DFT results

Within rev-vdW-DF2//r2SCAN+rVV10, the removal of one surface atom as Al(g) on initially bare Al(110), after adsorbing 1.1 N per nm² (0.90 nm² cell) (remark: not checked against measurements; an upper bound) is found to have a removal energy (at the easiest site found, with any ligands taken from the surface) of 3.23 eV.
Within r2SCAN ΔSCF on r2SCAN+rVV10 geometries, an O atom (in OH; bonded to H, and to Si of the surface; donating an H bond to O) of reacted EtCOOH (split into C3H5O (on Ni and Si) and OH (on Si)) on bare Pnma-NiSi(010) (shortest cell edge along b) (coverage 0.89 per nm²) (remark: not checked against measurements; the thin slab distorts; the surface is metastable, as it has a lower form; other products may be lower) is found to have a core-level O 1s binding-energy shift (relative to O bonded to H and C in gaseous EtCOOH, after adding the adsorbate-free surface's work function) of -4.04 eV, an initial-state part of the O 1s shift (relative to O bonded to H and C in gaseous EtCOOH, after adding the adsorbate-free surface's work function) of -0.97 eV and a final-state (screening) part of the O 1s shift (relative to O bonded to H and C in gaseous EtCOOH, after adding the adsorbate-free surface's work function) of -3.07 eV.
$\mathrm{P_{N}}$ in wurtzite AlN (charge +1, spin 1/2, about C3v symmetry, nucleus: Al with 3 N at 1.85 to 1.88 Å and 1 P at 2.22 Å, 2.22 Å from the atom with the most spin, mean of 3 alike) was studied in r2SCAN on HSE06 geometries, where its quadrupole coupling eQVzz/h of ²⁷Al equals 5.65 MHz and its net spin on the atom (in its Voronoi cell) equals 0.007 electrons.
the gas-phase reaction BiH2(NHtBu) → BiH2 + NHtBu was studied in a collision-limit estimate on CCSD(T)//PBE0-D3(BJ) (remark: not checked against measurements), where its log10 of an upper bound on the high-pressure rate constant in s⁻¹ (200 °C) equals -2.6, its log10 of an upper bound on the high-pressure rate constant in s⁻¹ (300 °C) equals 1.1 and its log10 of an upper bound on the high-pressure rate constant in s⁻¹ (400 °C) equals 3.7.
the reaction Ru(Me-amd)2(CO)* → Ru(Me-amd)(CO)* + Me-amd* on Ru(10-11) (Me-amd: N,N'-dimethylacetamidinate) was studied in harmonic transition-state theory on r2SCAN+rVV10//rev-vdW-DF2 (remark: the same calculation in rev-vdW-DF2 missed its lab check on barriers), where its log10 of the forward rate constant in s⁻¹ (200 °C) equals 7.2, its log10 of the forward rate constant in s⁻¹ (300 °C) equals 8.4 and its log10 of the forward rate constant in s⁻¹ (400 °C) equals 9.3.
Ir on the Al site at the coincidence interface between IrAl(110) and Ta-terminated TaN(0001) in the WC structure (substituting on the most compressed Al site, one antisite atom per 1.14 nm², matched at 9:16 surface cells, rotated by 5.9°, TaN strained by -0.4% and -4.2%) was studied in r²SCAN (remark: not checked against measurements; an idealized interface, with no sites tried inside the TaN), where its segregation energy from a substitutional site in bulk IrAl (negative if bound) equals -0.12 eV.
the gas-phase reaction RuCp2 + Si(NH2)4 → Ru(NH2)Cp + Si(NH2)3(cyclo[CHCHCHCHCH]) (second reactant: a molecular model of an amino group; surface modeled: silicon nitride) was studied in ωB97X-D3(BJ), where its reaction entropy at 298 K and 1 bar equals 75.6 J/(mol K) and its zero-point contribution to the reaction enthalpy equals -9.4 kJ/mol.
Within HSE06 on r2SCAN geometries, an O atom (bonded to 1 In and 3 Zn; 3.81 Å from the defect) at interstitial H (charge +1; as a hydroxyl; nearest metals Zn at 2.5 Å, Zn at 2.5 Å, Zn at 2.6 Å, Zn at 2.6 Å and Zn at 2.6 Å) in amorphous In-Zn-O with In:Zn = 1:3 (remark: such values missed their lab check; a learned potential made the glass; includes a lasting rearrangement of the glass) is found to have a quadrupole coupling C_Q of ¹⁷O of -3.18 MHz.
An O atom (in Cl3GeH2HfO3; bonded to H and Ge; accepting an H bond from O, donating an H bond to O; one of 2 alike) of the adsorbed product of the step Ge-O-H* + HfCl4 → Ge-O-HfCl3* + HCl (earlier: GeCl4 binds at O-H and loses Cl as HCl, then H2O replaces the grafted group's Cl with OH, releasing HCl (three times)) on silanol-terminated SiO$_{2}$ (α-cristobalite, (101) face) with 4.9 single ≡Si–OH sites per nm² (coverage 0.61 per nm²) was studied in r2SCAN+rVV10 (remark: the product may have lower forms), where its bond length O-H equals 0.99 Å, its bond length O-Ge equals 1.75 Å, its hydrogen-bond length from H to its acceptor (accepted from O) equals 1.79 Å, its hydrogen-bond length from H to its acceptor (donated to O) equals 1.71 Å and its height above the adsorbate-free surface's top heavy atom equals 1.0 Å.
Within scalar-relativistic ωB97M-V, a single gas-phase pair of neutral B and Ar atoms (lowest electronic state found, head-on collision, by centre-of-mass energy) (remark: not checked against measurements) is found to have a distance of closest approach (at 1 eV) of 1.975 Å, a distance of closest approach (at 3 eV) of 1.581 Å, a distance of closest approach (at 10 eV) of 1.241 Å, a distance of closest approach (at 30 eV) of 0.993 Å, a distance of closest approach (at 100 eV) of 0.732 Å and a distance of closest approach (at 300 eV) of 0.4828 Å.
Within scalar-relativistic r2SCAN, a single gas-phase pair of neutral Ne and Ag atoms (lowest electronic state found, the interaction energy over the bare nuclei's repulsion) (remark: not checked against measurements) is found to have a screening function (1.1 Å apart) of 0.00827, a screening function (1.2 Å apart) of 0.00574, a screening function (1.3 Å apart) of 0.00394, a screening function (1.4 Å apart) of 0.00270, a screening function (1.5 Å apart) of 0.00185 and a screening function (1.6 Å apart) of 0.00127.
Within RPBE//r2SCAN+rVV10, the etch step *AlCl + *Cl → AlCl2(g) (the Al is an adatom, and takes Cl from the terrace) on NiAl(110) with 4.3 chlorine atoms per square nanometre on the terrace (0.92 nm² cell) (remark: not checked against measurements) is found to have a reaction energy (to the adsorbed products, before desorption) of -0.52 eV.
the gas-phase reaction e + Ba(OH) → OH⁺ + Ba + 2e was studied in CCSD(T)//ωB97X-D3(BJ) (remark: not checked against measurements), where its thermochemical threshold energy at 0 K equals 17.36 eV.
An O atom (bonded to 4 Zn; 2.66 Å from the defect) at an O vacancy holding one H (charge -1; as H on metal; the missing O was bonded to 4 Zn; nearest metals Zn at 1.9 Å, Zn at 2.1 Å, Zn at 2.1 Å, Zn at 2.8 Å and Zn at 3.0 Å) in amorphous In-Ga-Zn oxide (In:Ga:Zn = 1:1:4) was studied in r²SCAN (remark: such values missed their lab check; a learned potential made the glass; it may ionize in a larger cell; metals trap two of the electrons, and in HSE06 such forms are almost never as stable as charge +1), where its quadrupole coupling C_Q of ¹⁷O equals -3.61 MHz and its field-gradient asymmetry η equals 0.79.
an interstitial In solute atom in hydrogen-containing amorphous silicon nitride (SiN:H, 20% H) (charge +3, Fermi level at mid-gap, mean over cells' lowest sites) was studied in r2SCAN+rVV10 on r2SCAN geometries (remark: not checked against measurements; the glass is a bond-switching model; the guest binds to a flaw of the glass in some cells), where its solution energy (against bulk In) equals 4.77 eV and its solution energy (against a free In atom) equals 2.13 eV.
Within r2SCAN-D4//ωB97X-D3(BJ), the gas-phase ion-pair formation e⁻ + MoO(acac) → MoO⁺ + acac⁻ + e⁻ (acac: acetylacetonato) (remark: not checked against measurements; a ground state's spin is unsure) is found to have a thermochemical threshold energy at 0 K of 9.99 eV.
the Pd adatom on a Fe$_{2}$P-type Pd$_{2}$Si(11$\bar{2}$1) surface terminated by both Pd and Si atoms (top atoms shifted to the lowest form found in the cut's own cell) was studied in PBEsol + transition-state theory with r2SCAN vibrations (remark: the same calculation in r2SCAN missed its lab check on pure metals' adatoms; the vibrations may not be converged with the k-points; the crystal distorts easily, so it may depend on the cell; may be far off, as the crystal is nearly unstable; the path runs obliquely to this direction), where its log10 of the defect's own diffusion coefficient in cm²/s at 300 °C (along [11-2]) equals -7.3, its log10 of the surface mass-transport diffusivity δD in cm³/s at 100 °C (along [11-2], stoichiometric crystal) equals -30.6, its log10 of the surface mass-transport diffusivity δD in cm³/s at 300 °C (along [11-2], stoichiometric crystal) equals -23.0 and its log10 of the surface mass-transport diffusivity δD in cm³/s at 400 °C (along [11-2], stoichiometric crystal) equals -20.9.
Within r2SCAN+rVV10, Pca2₁ ZrO$_{2}$ with 12.5% Ti on the cation sites (stress-free, one quasi-random Zr28Ti4O64 cell, single domain, axis 1 the long one and 3 along the polarization as counted from fluorite) (remark: not checked against measurements) is found to have an elastic constant C44 of 79 GPa, an elastic constant C55 of 70 GPa and an elastic constant C66 of 114 GPa.
Within r²SCAN, polar Pca2₁ ZrO$_{2}$ containing Y on 6.25% of cation sites together with compensating O-site vacancies on 1.56% of O sites ((111) film at +2% biaxial strain, one quasi-random Zr30Y2O63 cell) (remark: not checked against measurements) is found to have a mean static permittivity (at fixed strain) of 30.4, a static permittivity normal to the film (at fixed strain) of 29.3, a mean optical permittivity of 4.93, a static permittivity along the long axis a (at fixed strain) of 22.6, a static permittivity along b (at fixed strain) of 31.7 and a static permittivity along the polar axis c (at fixed strain) of 36.9.
the gas-phase reaction BH2(iPr) → BH3 + propene was studied in PBE0-D3(BJ) (remark: not checked against measurements), where its reaction enthalpy at 298 K equals 139.6 kJ/mol and its reaction entropy at 298 K and 1 bar equals 145 J/(mol K).
Within r2SCAN+rVV10, the etch step (*C)3Si(OH) + HF(g) → (*C)3SiF + H2O(g) (HF replacing OH) on 4H-SiC(0001) with one OH bonded to every surface silicon atom (0.98 nm² cell) (remark: on the hexagonally stacked one of this polytype's two terraces) is found to have a change in the cell's outward dipole (after the step, with any gaseous product gone, from the surface before the step) of -0.07 e Å.
Within r2SCAN on r2SCAN+rVV10 geometries, reacted atomic O (turned into HO2 (with OH from the slab, on Al)) on amorphous Al$_{2}$O$_{3}$ bearing 7.2 OH groups per square nanometer (coverage 0.90 per nm²) (remark: one small patch, and a learned potential made the glass; the surface is metastable, as it has a lower form; other products may be lower) is found to have a shift of the vacuum level by the adsorbate (relative to the adsorbate-free surface) of 0.19 eV.
Within r²SCAN, interstitial H in amorphous In-Ga-Zn oxide (In:Ga:Zn = 1:1:2) (32 sampled sites that can trap electrons, Fermi level at the conduction band minimum) (remark: a learned potential made the glass) is found to have a share of sites whose stable charge is +1 of 100 %.
the reaction C2* → 2 C* on Mo/N-terminated β-Mo2N(001) was studied in optB88-vdW//rev-vdW-DF2 (remark: the same calculation in rev-vdW-DF2 missed its lab check; the saddle has no imaginary mode on a rigid slab; a lower path, on which other bonds change too, may exist), where its activation barrier from the adsorbed reactant equals 1.95 eV.
Within r2SCAN molecular dynamics, one impact of a neutral 14 eV Ar atom on (0001) plane of graphite (incident at 60° from the normal, on a line that passes 1.42 Å from C at the top and 1.17 Å from C at the top, slab at 0 K, depths below the host's highest atom, negative above it) (remark: one trajectory, not a mean) is found to have a kinetic energy of the slab (at 45.6 fs) of 0.88 eV, a kinetic energy of the slab (at 51.2 fs) of 1.63 eV, a kinetic energy of the slab (at 70.3 fs) of 1.62 eV, a kinetic energy of the slab (at 89.4 fs) of 2.07 eV, a kinetic energy of the slab (at 117.9 fs) of 1.89 eV and a kinetic energy of the slab (at 137 fs) of 1.55 eV.
Within r2SCAN on HSE06 geometries, $\mathrm{N_{i}}$ in m-HfO$_{2}$ (charge 0, spin 1/2, about C1 symmetry, nucleus: O with 3 Hf at 2.04 to 2.10 Å, 3.7 Å from the atom with the most spin) (remark: in a test radical the isotropic part was over 25% off the all-electron value) is found to have an isotropic ¹⁷O hyperfine coupling a of -2.35 MHz and an axial ¹⁷O hyperfine coupling b (A∥ = a + 2b) of -1.33 MHz.
a single gas-phase pair of neutral Ni and La atoms (lowest electronic state found) was studied in scalar-relativistic r2SCAN, where its energy of the next electron configuration found above the lowest (1 Å apart) equals 0.72 eV, its energy of the next electron configuration found above the lowest (1.1 Å apart) equals 0.47 eV, its energy of the next electron configuration found above the lowest (1.2 Å apart) equals 0.25 eV, its energy of the next electron configuration found above the lowest (1.3 Å apart) equals 0.13 eV, its energy of the next electron configuration found above the lowest (1.4 Å apart) equals 0.12 eV and its energy of the next electron configuration found above the lowest (1.5 Å apart) equals 0.19 eV.
The (221) surface of NiSi$_{2}$ (space group Fm$\bar{3}$m, #225) (outer planes as cut: Ni/Si2/Ni/Si2 at depths of 0.0/0.5/0.9/1.4 Å) was studied in rev-vdW-DF2 (remark: not checked against measurements), where its work function equals 4.9 eV. As measured, NiSi2 (Fm-3m) has a work function of 5.03 eV.
The reaction [C5H7O2]* + Hf(NMe2)4 → NMe2* + [C5H7O2]Hf(NMe2)3* (Hf(NMe2)4 = tetrakis(dimethylamido)hafnium) at a full inhibitor layer of acetylacetone (enol) (bound by Hacac → C5H7O2* + ½ H2; 2.7 per nm²) on clean W(110) (1.48 nm² cell, gas at 10 Pa) was studied in transition-state theory on r2SCAN+rVV10 (remark: not checked against measurements; from a constrained structure, not a true saddle; with estimated vibrations), where its log10 of the prefactor of the reaction from the adsorbed state in s⁻¹ (250 °C) equals 8.5 and its log10 of the rate constant of the reaction from the adsorbed state in s⁻¹ (250 °C) equals -20.2.
Within r²SCAN, a nearest-neighbor $\mathrm{V_{N}}$–$\mathrm{Hf_{Si}}$ pair in beta-Si$_{3}$N$_{4}$ (space group P6$_{3}$/m, #176) (charge +1, on the N site with 3 Si at 1.73 Å) (remark: such values missed their lab check) is found to have an initial-state N 1s binding-energy shift from the perfect crystal (one atom 2.3 Å from the defect's centre) of 0.24 eV, an initial-state N 1s binding-energy shift from the perfect crystal (mean over 2 atoms 2.4 Å from the defect's centre) of 0.04 eV, an initial-state N 1s binding-energy shift from the perfect crystal (one atom 2.5 Å from the defect's centre) of 1.49 eV, an initial-state N 1s binding-energy shift from the perfect crystal (mean over 2 atoms 2.9 Å from the defect's centre) of 0.98 eV, an initial-state N 1s binding-energy shift from the perfect crystal (mean over 2 atoms 3.1 Å from the defect's centre) of 0.77 eV and an initial-state N 1s binding-energy shift from the perfect crystal (mean over 2 atoms 3.4 Å from the defect's centre) of 0.78 eV.
The band of the antisymmetric deformation of SiH3 bonded to Ge (2 modes per cell) at the reacting site after the step SiH3Cl(g) → SiH3* + Cl* (at the two atoms of one dimer (bare Ge and bare Ge)) on (001) face of silicon (2×1 structure, rest of the surface covered with H) (2.4 nm² cell) was studied in GGA-PBEsol (remark: not checked against measurements; the product may have lower forms), where its infrared intensity (per cell, field normal to the surface) equals 1.6 km/mol.
An In atom (bonded to 5 O and 1 H; to 6 O without the defect; 1.81 Å from the defect) at an O vacancy holding one H (charge -1; as H on metal; the missing O was bonded to 2 In, 1 Ga and 1 Zn; nearest metals Ga at 1.9 Å, Zn at 1.9 Å, In at 2.1 Å, In at 2.3 Å and In at 3.7 Å) in amorphous InGaZnO_x (In/Ga/Zn molar ratio 3/1/2) was studied in HSE06 on r2SCAN geometries (remark: such values missed their lab check, which had only other elements; a learned potential made the glass; metals trap two of the electrons, and in HSE06 such forms are almost never as stable as charge +1), where its quadrupole coupling C_Q of ¹¹⁵In equals -207 MHz.